| Compound | Space group | Case | Theory | Remark | γ_surf [J/m^2] |
|---|---|---|---|---|---|
| YNi2Zn4 | I4/mmm | (101) surface, 11.7 Å film | HISS | doubtful: it includes the strain energy of another functional's geometry | 1.57 |